Calculated properties

* trigonal HfInB (space group P-3m1, trigonal): DFT (r2SCAN) net magnetization 0.00 Bohr magnetons per atom
* MnNi6Ir (space group Fm-3m): DFT (r2SCAN) shear elastic modulus 105 GPa, Young modulus 273 GPa
* SiC (space group I-43d): DFT (r2SCAN) shear elastic modulus 165 GPa, Young modulus 396 GPa [lab value: SiC (hexagonal (α)): shear modulus = 192 GPa (ceramic, 293 K, high purity, hot-pressed powder); SiC (α, P63mc): Young's modulus = 440 GPa (particles)]
* cubic CaRhGe₃ (space group Pm-3n, cubic): DFT-PBEsol crystallographic density D_x 6.68 g/cm3, electronic DOS g(E_F) 0.31 per eV per atom
* Cs23AlTh12Se36 (space group Cm): HSEsol calculated band gap with SOC 1.54 eV, crystallographic density D_x 5.46 g/cm3, decomposition energy (negative if stable) 20 meV per atom
* rhombohedral Sc₅Ti₂B₈C₂H₂ (space group R3m, rhombohedral): DFT (r2SCAN) calculated energy gap 0.00 eV
* tetragonal VCoSn₄ (110) (space group P4/nbm, tetragonal): RPBE DFT (RPBE) adsorption energy for H* -0.29 eV
* ScGeSb (space group P4/nmm): DFT (r2SCAN) atomic volume 21.4 A^3/atom
* orthorhombic Ni₃Hg₂Sn (space group Fmm2, orthorhombic): DFT (r2SCAN) atomic volume 17.0 A^3/atom
* 1T-titanium disulfide (space group P-3m1, trigonal): optB86b-vdW crystallographic density D_x 3.29 g/cm3, decomposition energy (negative if stable) -17 meV per atom [lab value: density = 3.22 g/cm³ (approximate)]
* orthorhombic Sc₃Zr₆Ga₂Ge₆Te (space group Pmmn, orthorhombic): r2SCAN+rVV10 weighted surface energy of the Wulff shape 0.61 J m⁻², Wulff area fraction of the main facet family 72 %, equilibrium morphology flatness 4.89, elongation of the Wulff shape 1.07, sphericity (Wulff construction) 0.60, formation energy of a 5 nm nanoparticle -0.788 eV/atom
* KYMgCdSeS3 (space group R3m): hybrid DFT (HSE06) calculated energy gap 2.89 eV
* Ni3AuN (space group Cmcm): DFT (r2SCAN) B_0 183 GPa
* monoclinic LaP₂O₂N₃ (space group P2₁/c, monoclinic): DFT (r2SCAN) ΔH_f -1.89 eV/atom
* cubic Mg₃In₂Si₃O₁₂ (space group Ia-3d, cubic): DFT (r2SCAN) atomic volume 10.7 A^3/atom
* Be2P2O7 (space group Pnma): DD-RSH-CAM calculated energy gap 11.37 eV
* Ag2In2SeS3 (space group C2), (11-1) surface: r2SCAN+rVV10 γ_surf 0.54 J m⁻²
* rhombohedral Ti₂SnMo(PO₄)₆ (space group R3, rhombohedral): r2SCAN+U+rVV10 net magnetization 0.00 Bohr magnetons per atom
* orthorhombic La₄O₄SeS₂ (space group Amm2, orthorhombic): evGW0 from r2SCAN minimum direct band gap (evGW0) 4.04 eV
* trigonal GaTi₄Se₈Cl₃ (0001) (space group P3m1, trigonal): r2SCAN+rVV10 γ_surf 0.14 J m⁻²
* tetragonal ZnBeTe₂ (space group P-4m2, tetragonal): HSE06 with spin-orbit coupling calculated energy gap 2.22 eV
* orthorhombic NaNd₁₂Te₁₄ (space group Pmma, orthorhombic), without spin polarization: r2SCAN+rVV10 ΔH_f -1.66 eV/atom
* hexagonal HgBe₃Te₄ (space group P6₃mc, hexagonal): r2SCAN+rVV10 crystallographic density D_x 6.10 g/cm3, cohesion energy 3.15 eV/atom
* orthorhombic Sc₃Bi₂Se (space group Fddd, orthorhombic): DFT (r2SCAN) crystallographic density D_x 7.05 g/cm3, decomposition energy (negative if stable) 47 meV per atom, cohesion energy 4.33 eV/atom, electronic DOS g(E_F) 0.44 per eV per atom